DFT results

crystal	space group	system	functional	remark	result
SrLaGa4	I-4m2, tetragonal	-	DFT (LDA)	-	electronic density of states near the Fermi level (within about 0.2 eV) 0.794 states/eV per atom
InAlN2	P3m1, trigonal	-	DFT-r2SCAN	without LO-TO splitting	top zone-centre optical mode 726 cm⁻¹
SrPdF6	R-3m, rhombohedral	-	DFT-PBEsol	doubtful: two programs disagree under PBEsol	lowest q = 0 optical phonon frequency ν_opt (minus sign if imaginary) -53.52 cm⁻¹
AgCd2AlS4	I-42m, tetragonal	-	PET-MAD-S 1.6 (machine-learned potential)	-	cell volume per atom 23.2 Å^3/atom
Ba2CN2BrI	Cm, monoclinic	P = 6 GPa	DFT-r2SCAN	-	ε(0) 7.3
KBrCl2	P63/mmc, hexagonal	-	evGW@r²SCAN	-	theoretical E_gap 6.74 eV
Al3GaSnSb2Te	Cm, monoclinic	-	PBEsol0+SOC	-	alloy formation enthalpy from the I-42m parent compounds Ga4SnSb2Te and Al4SnSb2Te 1.170 meV per atom
Ti4AlSiN2	P-6m2, hexagonal	-	PET-MAD-S 1.6 (machine-learned potential)	-	G_VRH 115.0 GPa; polycrystalline Young's modulus (Hill) 276.1 GPa; C11 271.5 GPa; C12 58.19 GPa; C13 109.1 GPa; C33 302.9 GPa